{"formula": "V4FeW3", "sg": "Im-3m", "xc": "OFR2", "remark": "doubtful", "E_mix (ref. VW and VFe, both Pm3̄m) [meV per atom]": 27.10}